Calculated properties

Ag2HgSiSeS3 (space group Cm) | DFT-r2SCAN | volume per atom: 23 A^3/atom
AgAuF4 (space group I4/mcm, #140) | DFT-HSE06 | high-frequency dielectric constant: 3.14 | refractive index (RI): 1.77 | birefringence δ: 0.142 | optical reflectivity at photon energies below E_g: 0.077 | electronic dipole polarizability: 8.77 Å³ per formula unit
Ba7Ge(BO3)6 (space group R-3), at 300 K | DFT-r2SCAN | cubic anharmonicity of the forces at classical thermal amplitudes as a percentage of the harmonic term: 14 | percentage contribution of four-phonon processes to the scattering of heat-carrying phonons: 12 | tunnelling contribution as a percentage of thermal conductivity: 26
Cu2SnTe3 (space group Imm2, #44) | r²SCAN+rVV10 | relative change in cell parameter a (%) for a relative volume change of 1%: 0.34 | percent change in lattice parameter b per 1% change in volume: 0.33 | % change in c per 1% change in cell volume: 0.33
K2NaBP2 (space group C2/m, #12), electron carriers | r²SCAN with spin–orbit coupling | maximum PF/τ at room temperature: 10 ×10¹⁰ W/(m K² s) | maximum PF/τ at 600 K: 19 ×10¹⁰ W/(m K² s) | maximum PF/τ at 900 K: 24 ×10¹⁰ W/(m K² s)
Sr4CaO5 (space group I4/m) | DFT-r2SCAN | vibrational contribution to the free energy at 50 K: 43 meV per atom | vibrational contribution to the free energy at 100 K: 41 meV per atom | vibrational contribution to the free energy at 200 K: 28 meV per atom | vibrational contribution to the free energy at 298 K: 6 meV per atom | vibrational contribution to the free energy at 600 K: -104 meV per atom | vibrational contribution to the free energy at 1000 K: -309 meV per atom
Al10Ge2O19 (space group Cmc21, #36) | DFT-r2SCAN | maximum phonon frequency: 1045 1/cm | highest zone-center longitudinal optical phonon frequency: 1045 1/cm | mean vibrational frequency: 484 1/cm | θ_D (from mean phonon frequency): 928 K | largest gap in the phonon spectrum: 46 1/cm | zero-point energy (ZPE): 90.0 meV per atom
SrHCl (space group P4/nmm), at 300 K | DFT-r2SCAN | median phonon mean free path for heat conduction: 13 nm | median group velocity of heat-carrying phonons: 2.2 km s⁻¹ | thermal-conductivity-weighted median phonon lifetime: 6.2 ps
chalcopyrite CuAlSe2 (space group I-42d), electrons | r²SCAN with spin–orbit coupling | maximum PF/τ at 600 K with a Seebeck coefficient of at least 100 μV/K in magnitude: 4.3 ×10¹⁰ W/(m K² s) | maximum PF/τ at 900 K with a Seebeck coefficient of at least 100 μV/K in magnitude: 8.6 ×10¹⁰ W/(m K² s)
Bi2SnSe4 (space group R-3m, #166), electron carriers | HSE06 with spin–orbit coupling | S at carrier concentration 1e+18 cm⁻³ and T = 600 K: -34 uV/K | S at carrier concentration 1e+19 cm⁻³ and T = 600 K: -154 uV/K | S at carrier concentration 1e+20 cm⁻³ and T = 600 K: -78 uV/K
EuSO4 (space group Pnma, #62) | DFT-r2SCAN | calculated band gap: 1.9 eV
BaMg2Ga2N4 (space group Cm, #8) | DFT-r2SCAN (remark: signs depend on the cell's orientation) | 31 component of the linear electro-optic tensor r: -2.15 pm/V | 62 component of the linear electro-optic tensor r: 1.95 pm/V | 33 component of the linear electro-optic tensor r: 1.85 pm/V | 53 component of the linear electro-optic tensor r: -1.82 pm/V | 11 component of the linear electro-optic tensor r: -1.65 pm/V | 21 component of the linear electro-optic tensor r: 1.21 pm/V
Ba2TiOF6 (space group Cc) | DFT-r2SCAN | O a-axis RMS displacement at 298 K: 0.125 Å | RMS atomic displacement (O, b axis, 298 K): 0.111 Å | u_rms,∥c(O, 298 K): 0.075 Å | F a-axis RMS displacement at 298 K: 0.119 Å | RMS atomic displacement (F, b axis, 298 K): 0.118 Å | u_rms,∥c(F, 298 K): 0.121 Å
Cd2ZnTe3 (space group Cc, #9) | r²SCAN+rVV10 and r²SCAN | maximum longitudinal piezoelectric stress coefficient: 0.07 C/m2 | maximum longitudinal piezoelectric strain constant: 1.5 pC/N | maximum shear piezoelectric charge constant: 2.7 pC/N | hydrostatic piezoelectric strain coefficient (magnitude): 0.1 pC/N | piezoelectric voltage constant g_33 maximized over crystal orientation: 15.9 mV m/N | largest squared electromechanical coupling coefficient for thickness vibration: 0.1 %
alpha-Fe6Ga5, evaluated at temperature T = 300 K | DFT-r2SCAN | frequency at 50% cumulative lattice thermal conductivity for 100 nm grains: 58 1/cm | frequency at 90% cumulative lattice thermal conductivity for 100 nm grains: 183 1/cm
SrGdCuSe3 (space group Pnma, #62) | r²SCAN+rVV10 (remark: without LO-TO splitting) | highest-frequency Γ mode without LO–TO splitting: 205 1/cm
B2 NiGa (space group Pm-3m, #221) | DFT-r2SCAN | phonon energy at which the cumulative resistivity at 77 K reaches 50% of its total: 11 meV
YTeO3(NO3) (space group Cmce, #64) | r²SCAN+rVV10 and r²SCAN | α_e: 7.79 | Fröhlich coupling constant α for holes: 5.54 | ⟨ħω_LO⟩: 57 meV
ZnBeTe2 (space group Pmn21, #31), holes | HSE06 with spin–orbit coupling | S at carrier concentration 1e+18 cm⁻³ and T = 900 K: 597 uV/K | S at carrier concentration 1e+19 cm⁻³ and T = 900 K: 401 uV/K | S at carrier concentration 1e+20 cm⁻³ and T = 900 K: 216 uV/K | S at carrier concentration 1e+21 cm⁻³ and T = 900 K: 74 uV/K
ZnV2O4 (space group I41/a, #88), evaluated at temperature T = 300 K | r²SCAN+U | median phonon mean free path for heat conduction: 160 nm | median group velocity of heat-carrying phonons: 3.6 km s⁻¹ | thermal-conductivity-weighted median phonon lifetime: 38 ps
Au2AsP2 (space group C2/m, #12) | HSE06 with spin–orbit coupling | σ_3/τ (undoped, 300 K): 0.38 ×10¹⁸ per Ω m s | σ_3/τ (undoped, 600 K): 1.1 ×10¹⁸ per Ω m s | σ_3/τ (undoped, 900 K): 2.0 ×10¹⁸ per Ω m s
Ca3NbN3 (space group Cmcm, #63), evaluated at temperature T = 300 K | DFT-r2SCAN | κ_L ∥ a (within one 100 nm grain): 3.8 W/(m K) | lattice contribution to the thermal conductivity along b within one grain of size 100 nm: 4.1 W/(m K) | lattice thermal conductivity κ_L of an individual 100 nm crystallite along the c axis: 4.8 W/(m K)
CuIn3P2Te2 (space group P-4m2, #115) | r²SCAN and r²SCAN+rVV10 | static dielectric constant: 14
Sr2Pt3O8 (space group R-3m, #166) | DFT-r2SCAN | specific heat c_v at 298 K: 0.275 J/(g K)
LaInO3 (space group P63/mmc, #194) | DFT-r2SCAN | high-frequency dielectric constant: 4.18 | lattice contribution to the static dielectric constant: 15.1 | refractive index (RI): 2.04 | birefringence δ: 0.025 | optical reflectivity at photon energies below E_g: 0.118 | electronic dipole polarizability: 9.64 Å³ per formula unit
Nb2Ni (space group I4/mcm, #140) | DFT-r2SCAN | electron-phonon coupling strength: 0.76 | Σλ_ν/λ for the three lowest phonon branches (ν = 1–3): 30 % | superconducting transition temperature: 6.2 K | anisotropic superconducting transition temperature: 6.7 K | critical temperature T_c estimated with McMillan's equation: 6.5 K | Tc (Allen-Dynes): 6.8 K
CdBeS2 (space group P-4m2), holes | r²SCAN with spin–orbit coupling | S at carrier concentration 1e+18 cm⁻³ and T = 900 K: 714 uV/K | S at carrier concentration 1e+19 cm⁻³ and T = 900 K: 516 uV/K | S at carrier concentration 1e+20 cm⁻³ and T = 900 K: 321 uV/K | S at carrier concentration 1e+21 cm⁻³ and T = 900 K: 153 uV/K
La3NS3 (space group Pnma, #62), holes | HSE06 with spin–orbit coupling | S at carrier concentration 1e+18 cm⁻³ and T = 300 K: 647 uV/K | S at carrier concentration 1e+19 cm⁻³ and T = 300 K: 449 uV/K | S at carrier concentration 1e+20 cm⁻³ and T = 300 K: 252 uV/K | S at carrier concentration 1e+21 cm⁻³ and T = 300 K: 79 uV/K
stillwellite-type BaBPO5, evaluated at temperature T = 300 K | DFT-r2SCAN | phonon thermal conductivity along the a axis: 1.4 W/(m K) | b-axis lattice thermal conductivity: 1.4 W/(m K) | phonon thermal conductivity parallel to c: 4.4 W/(m K)
B-type Y2O3 | DFT-r2SCAN | specific heat c_v at 298 K: 0.447 J/(g K)
LaNi4Si (space group Cmmm, #65) | DFT-r2SCAN | maximum phonon frequency: 367 1/cm | mean vibrational frequency: 184 1/cm | θ_D (from mean phonon frequency): 352 K | largest gap in the phonon spectrum: 55 1/cm | zero-point energy (ZPE): 34.1 meV per atom | specific heat c_v at 298 K: 0.346 J/(g K)
Ba2TiSeS3 (space group Immm) | r²SCAN+rVV10 (remark: has imaginary modes; may be too low, without LO-TO splitting) | maximum phonon frequency: 406 1/cm